First-principles data

| formula | symmetry | system | method | remark | result |
|---|---|---|---|---|---|
| a free-standing (010) film of 2 cation layers cut from polar orthorhombic (Pca21) Hf0.5Zr0.5O2 | - | polar axis c, Hf and Zr in alternate planes, in-plane lattice relaxed, with areas as cut, bare | r2SCAN+rVV10 | not checked against measurements; the film left that phase as it relaxed, and what it became depends on the search | mean bond length of O bound to 2 cations (at the surface) 1.96 Å; mean Bader charge of O bound to 2 cations (at the surface) -1.20 e; mean bond length of O bound to 4 cations (at the surface) 2.22 Å; mean Bader charge of O bound to 4 cations (at the surface) -1.36 e |
| the aqueous oxidation of the Ge-Ge bond of Ge(GeH3)(SiH3)(OH)-GeH3 (a cluster model of SiGe) by peracetic acid | - | 3 further explicit waters, etchant at 1 mol/L, one-step oxidation | ωB97M-V/C-PCM//B3LYP-D4 | this method missed its lab check; B3LYP-D4 and ωB97M-V disagree, so the saddle may be misplaced; probably too high, as this functional overestimates saddles with a long O-O bond; ωB97M-V's barriers for Ge and SiGe are far above those from measured etch rates | Gibbs energy barrier at 25 °C (largest rise from the reactants or any minimum reached first) 134.4 kJ/mol; log10 of the Eyring rate per bond in s⁻¹ (25 °C, 1 mol/L of etchant) -10.8 |
| pair of neutral K and Mo atoms in vacuum | - | energies in the center-of-mass system, collision at zero impact parameter, lowest state found | scalar-relativistic MP2 | not checked against measurements; less sure, as one determinant describes the pair poorly | distance of closest approach (at 1 eV) 2.363 Å; distance of closest approach (at 3 eV) 2.035 Å |
| low-density a-InGaZnO4 model with ρ = 5.53 g·cm⁻³ | - | In atom (bonded to 6 O; 3.96 Å from the defect) at interstitial H (charge +1; as a hydroxyl; nearest metals In at 2.6 Å, In at 2.6 Å, Zn at 2.8 Å, Ga at 3.0 Å and Ga at 3.0 Å) | HSE06 on r2SCAN geometries | such values missed their lab check, which had only other elements; a learned potential made the glass | quadrupole coupling C_Q of ¹¹⁵In -170 MHz |
| gas-phase dissociative electron attachment e⁻ + PH2(NMe2) → PH2⁻ + NMe2 | - | - | r2SCAN-D4//ωB97X-D3(BJ) | not checked against measurements | thermochemical threshold energy at 0 K 1.35 eV |
| Re(0001) with a terrace O coverage of 1.0 nm⁻² | - | etch step *ReO2 + *O → ReO3(g) (the Re is an adatom, and takes O from the terrace), simulation cell with a 1.05 nm² cross-section parallel to the surface | RPBE//r2SCAN+rVV10 | not checked against measurements | reaction energy (to the adsorbed products, before desorption) 0.50 eV; reaction energy (to the adsorbed product in its lowest form found) 0.66 eV |
| In-Ga-O in the amorphous phase (In:Ga at. ratio 2:1) | - | O atom (bonded to 3 In; 2.82 Å from the defect) at interstitial H (charge -1; as a hydroxyl; nearest metals Ga at 2.4 Å, In at 2.7 Å, In at 2.8 Å, In at 2.8 Å and In at 3.2 Å) | r2SCAN | such values missed their lab check; a learned potential made the glass; it may ionize in a larger cell; metals trap two of the electrons, and in HSE06 such forms are almost never as stable as charge +1 | quadrupole coupling C_Q of ¹⁷O 3.34 MHz; field-gradient asymmetry η 0.31 |
| hydroxylated α-Al2O3(0001), with 15.3 bridging OH per nm² | - | C atom (in C4H10Ga; bonded to 3 H and C; one of 2 alike) of the adsorbed product of the step O-H* + GaEt3 → O-GaEt2* + C2H6, coverage 0.73 per nm² | r2SCAN+rVV10 | the product may have lower forms | shortest bond length C-H 1.09 Å; longest bond length C-H 1.10 Å; bond length C-C 1.53 Å; height above the adsorbate-free surface's top heavy atom 3.1 Å |
| alpha-quartz SiO2 | - | C incorporated on the Si sublattice complexed with C incorporated on the O sublattice, charge state +1, total spin 1/2, approximate point group C1 | r2SCAN on HSE06 geometries | - | net spin on all the C atoms 0.69 electrons; net spin on all the O atoms 0.30 electrons; net spin on all the Si atoms 0.01 electrons |
| an O vacancy with added S near the interface of amorphous HfO2 on amorphous InGa3Zn2O8 | - | 0.2 Å into the amorphous HfO2 from interface 1 | TASK | one site in one model; shallow levels aren't counted; includes a wider rearrangement of the stack | stable charge with the Fermi level at the VBM of amorphous InGa3Zn2O8 4 e; stable charge with the Fermi level at the CBM of amorphous InGa3Zn2O8 0.00 e |
| hydroxylated monoclinic HfO2(-111), with 2.3 terminal OH, 2.3 bridging OH and 2.3 H2O per nm² | - | etch step *Hf + *OH + HF(g) + NH3(g) → *Hf-F + H2O(g) + NH3(g) (HF turning OH into H2O, with NH3 as the proton's relay), 1.31 nm² cell | r2SCAN+rVV10 | not checked against measurements | co-adsorption energy of both molecules before reaction (negative if bound) -2.19 eV; reaction energy (from the separated reactants to the separated products) -0.29 eV; reaction energy (from the separated reactants to the separated products, at the best site found) -0.50 eV |
| substitutional C at a lattice site 0.7 Å below the stepped Mo(321) surface | - | C displaced from the lattice site after relaxation | BEEF-vdW on rescaled rev-vdW-DF2 geometries | the same calculation in rev-vdW-DF2 missed its lab check on pure metals; metastable, as a structure with a displaced host atom lies lower | substitution energy (C taken from gaseous CH4 minus 2 H2, Mo returned to solid Mo) 2.22 eV; segregation energy (from the like site 4.0 Å deep, negative if this site is favored) -1.67 eV |
| Si vacancy near the interface of HfO2/SiO2 on Si0.75Ge0.25(001) strained to Si | - | 7.3 Å into the Si0.75Ge0.25 from interface 1, the upper (001) face of Si0.75Ge0.25 against SiO2, at a site bonded to 2 Ge + 2 Si, Fermi level at the VBM of Si0.75Ge0.25, against Si | r2SCAN | one site in one model; a nearby site is lower; a lower state of another sort isn't counted; not converged with the cell's size; not checked against measurements | formation energy (charge +1) 3.46 eV |
| the aqueous reaction HF + Si(OH)3(OSiF(OSi(OH)3)2) → Si(OH)4 + Si(OH)3(OSiF2(OSi(OH)3)) | - | undissociated molecules at 1 mol/L in pure water, no explicit solvent | LC-ωPBE-D3(BJ)/SMD//B3LYP-D4 | checked against only a few measurements; the continuum hydrates HF too weakly | Gibbs energy of reaction at 25 °C -10.3 kJ/mol |
| transition state of the gas-phase reaction Hf(MeCp)2(CH3)2 + Si(OH)2(OSiH3)2 → Hf(OSi(OH)(OSiH3)2)(MeCp)(CH3)2 + MeCpH | - | singlet path; second reactant: a molecular model of a geminal silanol; surface modeled: silica; MeCpH: 1-methylcyclopentadiene | ωB97X-D3(BJ) | - | H-C distance (forming bond) 1.38 Å; H-C Mayer bond order (forming bond) 0.49 |
| dissociation of gaseous MoCl(CO) into MoCl and CO | - | - | ωB97M-V//ωB97X-D3(BJ) | not checked against measurements | bond dissociation energy at 0 K 1.33 eV |
| Si(100)-(2×1):OH,H (one pair per dimer, OH confined to one side of the dimer row) | - | reaction O-[C3H9Si]* + Ru(EtCp)2 → O-Ru(EtCp)* + [C3H9Si]EtCp (Ru(EtCp)2 = bis(ethylcyclopentadienyl)ruthenium) at a full inhibitor layer of (dimethylamino)trimethylsilane (bound by SiMe3(NMe2) + H* → SiC3H9* + C2H7N; 3.4 per nm²), less one molecule per cell,, supercell area 1.18 nm², p_gas = 10 Pa | transition-state theory on rev-vdW-DF2//r2SCAN+rVV10 | not checked against measurements; from a constrained structure, not a true saddle; the final products' energy is unknown; with estimated vibrations | log10 of the net rate per site in s⁻¹, ignoring competing reactions (150 °C) -51.7; log10 of the net rate per site in s⁻¹, ignoring competing reactions (250 °C) -42.4; log10 of the net rate per site in s⁻¹, ignoring competing reactions (350 °C) -36.1 |
| amorphous In-Ga-Zn-O (In:Ga:Zn = 2:1:1) | - | O atom (bonded to 2 In and 2 Ga; 3.65 Å from the defect) at an O vacancy holding one H (charge -1; as H on metal; the missing O was bonded to 2 In and 1 Ga; nearest metals In at 1.9 Å, Ga at 2.1 Å, In at 2.3 Å, Zn at 2.7 Å and Zn at 3.2 Å) | r2SCAN | such values missed their lab check; a learned potential made the glass; it may ionize in a larger cell; metals trap two of the electrons, and in HSE06 such forms are almost never as stable as charge +1 | quadrupole coupling C_Q of ¹⁷O -2.78 MHz; field-gradient asymmetry η 0.83 |
| TaAs (tantalum arsenide) | I41md, #109 | suspended (100)-oriented film, 1.72 nm in thickness,, 10-monolayer film, J ∥ [010], 300 K | r2SCAN | not checked against measurements; very sensitive to the Fermi level | ballistic conductance per width 2.51 G₀/nm; ballistic conductance per cross-sectional area 0.113 ×10¹⁵ S/m²; ratio to the bulk's ballistic conductance per area 2.77; ratio to the bulk's conductivity (at the same constant relaxation time) 1.56 |
| amorphous In-Ga-Zn-O (In:Ga:Zn = 3:1:2) | - | O atom (bonded to 3 In and 1 Zn at 1.90 to 2.27 Å), no defects, quench #6 | HSE06 on r2SCAN geometries | such values missed their lab check; a learned potential made the glass; the sign means little, as η is near 1 | quadrupole coupling C_Q of ¹⁷O -1.61 MHz |
| α-AlF3(01-12) at the pentacoordinated surface site | - | reaction Al* + 3 F* + 2 C2H6(g) → Al vacancy + AlF(C2H5)2(g) + 2 HF(g) at a top Al atom (originally bonded to 5 F), simulation cell with a 1.92 nm² cross-section parallel to the surface | r2SCAN+rVV10 | this method missed its lab check on which materials etch | overall reaction energy per atom removed 9.70 eV |
| bare Ru(0001) | - | band of the rock of CH3 bonded to C (2 modes per cell) at the reacting site before the step Et* + H* → C2H6 (earlier: C2H6 dissociates at a bond to H), 1.0 nm² cell | r2SCAN+rVV10 | not checked against measurements | infrared intensity (per cell, field normal to the surface) 0.0 km/mol |
| short-circuited capacitor of tetragonal P4mm PbTiO3(001) with Ni-terminated NiAl(001) electrodes | - | thickness 17 cation planes, terminated by TiO2, NiAl in the CsCl structure strained to match the ferroelectric, abrupt junctions, single-domain state | r2SCAN+rVV10 | not checked against measurements; carriers spilled into the film in r2SCAN+rVV10, so barriers and fields reflect a pinned band edge, not the interface | out-of-plane polarization in the film's middle as a share of the bulk's 79 % |
| tetragonal (P42/nmc) ZrO2 with Y on 12.5% of the cation sites, Ce on 6.25% of the cation sites and compensating vacancies on 3.12% of the O sites | - | stress-free, one quasi-random Zr26Y4Ce2O62 cell | r2SCAN+rVV10 | - | effective coordination number of Y 7.4; mean bond length of Y 2.316 Å; effective coordination number of Zr 6.7; mean bond length of Zr 2.156 Å; effective coordination number of Ce 7.7; mean bond length of Ce 2.309 Å |